DFT results

r2SCAN run on MnGaSi [P4/mmm, No. 123] finished: ΔH_f = -0.15 eV atom⁻¹
r2SCAN+rVV10 run on Y2Mn3P4 [R-3m, No. 166] finished: total magnetic moment per atom = 0.00 Bohr magnetons per atom
HSE06 run on Li15Mn4O(PO4)3P4 [P2, No. 3] finished: maximum on-site magnetic moment = 4.21 μ_B, μ_0M_s = 0.00 T, magnetic energy difference ΔE = E_other − E_FM (lowest-energy other order) = -339 meV per magnetic atom
r2SCAN run on Ba3Ir2O9 [R-3m, No. 166] finished: ΔH_f = -1.90 eV atom⁻¹
PBE0 run on NiTeO4 [P21/c, No. 14] finished: ΔH_f = -1.15 eV atom⁻¹
r2SCAN run on TeO3 [Pm-3m, No. 221], ISPIN = 1 finished: density = 5.46 g cm⁻³, cohesive energy = 3.44 eV atom⁻¹, DOS at the Fermi level = 0.239 per eV per atom [experiment: TeO3 (R-3c): density = 5.07 g/cm³]
r2SCAN run on spinel TiGe2N4 finished: total magnetic moment per atom = 0.00 Bohr magnetons per atom
r2SCAN+rVV10 run on Ag4PtSe3 [P-1, No. 2] finished: density = 9.05 g cm⁻³, energy relative to the most stable decomposition products = 66 meV/atom, cohesive energy = 3.51 eV atom⁻¹, DOS at the Fermi level = 0.06 per eV per atom
r2SCAN+rVV10 run on In2F3 [C2/m] finished: bulk modulus B_0 = 40 GPa
r2SCAN run on Re5B7 [P63/mmc, No. 194] finished: modulus of rigidity = 156.8 GPa, E = 409 GPa
r2SCAN run on Fe2BiO [I41/amd] finished: bulk modulus B_0 = 85 GPa
r2SCAN+U run on Cr4Ti5Si3O20 [P1, No. 1] finished: modulus of rigidity = 84 GPa, E = 214 GPa